Computed values

According to r2SCAN, AgCuAu3Sn3 in P3m1 (+1.5% biaxial strain in the (10-10) plane) (remark: doubtful) has an energy difference ΔE with respect to the unstrained lattice of 1.951 meV atom⁻¹.
At the PBEsol level, keatite (SiO2) in P43212 (+1.5% uniaxial strain along [001]) shows an energy difference ΔE with respect to the unstrained lattice of 0.015 meV atom⁻¹ and an applied uniaxial stress (σ > 0 for tension) of 0.310 GPa.
According to PET-OMAD-S (machine-learned potential), Cu4Al2InBS8 in C2 (+1% biaxial strain in the (001) plane, other dimensions held) has an energy difference ΔE with respect to the unstrained lattice of 2.181 meV atom⁻¹ and a mean in-plane normal stress in the tension-positive convention of 1.951 GPa.
At the SevenNet-0 (machine-learned potential) level, scheelite-type barium tungstate in I41/a (+1% biaxial strain in the (100) plane) shows an energy difference ΔE with respect to the unstrained lattice of 0.728 meV atom⁻¹ and a mean in-plane normal stress in the tension-positive convention of 0.663 GPa.
At the PBEsol level, In6N4PAs in P3m1 (+2% biaxial strain in the (0001) plane, other dimensions held) (remark: doubtful) shows an energy difference ΔE with respect to the unstrained lattice of 9.112 meV atom⁻¹.
According to optPBE-vdW, Pb4STe3 in P4/mmm (+2% uniaxial strain along [001]) has an energy difference ΔE with respect to the unstrained lattice of 4.124 meV atom⁻¹ and an applied uniaxial stress (σ > 0 for tension) of 1.882 GPa.
At the r2SCAN level, Cd7ZnSeTe7 in R3m (-1% biaxial strain in the (0001) plane) shows an energy difference ΔE with respect to the unstrained lattice of 1.804 meV atom⁻¹ and a mean in-plane normal stress in the tension-positive convention of -0.760 GPa.
At the MEAM (force field) level, CoPd2 in Immm (+2.25% biaxial strain in the (001) plane) shows an energy difference ΔE with respect to the unstrained lattice of 19.33 meV atom⁻¹ and a mean in-plane normal stress in the tension-positive convention of 9.841 GPa.
According to PBEsol, Ni3Ag3Sn2 in P4mm (-1.2% biaxial strain in the (001) plane) (remark: doubtful) has an energy difference ΔE with respect to the unstrained lattice of 0.589 meV atom⁻¹.
According to PBEsol, NpNi2Ge2 in P4/mmm (+1% uniaxial strain along [001]) (remark: doubtful: the reference from which the result counts may be unsound) has an energy difference ΔE with respect to the unstrained lattice of -1.776 meV atom⁻¹.
At the rev-vdW-DF2 level, V2CAs2 in R-3m (-1.5% biaxial strain in the (0001) plane) shows an energy difference ΔE with respect to the unstrained lattice of 6.265 meV atom⁻¹ and a mean in-plane normal stress in the tension-positive convention of -4.255 GPa.
At the PBEsol level, Cs2PbTe2 in Ibam (+2.4% biaxial strain in the (001) plane, other dimensions held) shows an energy difference ΔE with respect to the unstrained lattice of 5.178 meV atom⁻¹ and a mean in-plane normal stress in the tension-positive convention of 0.671 GPa.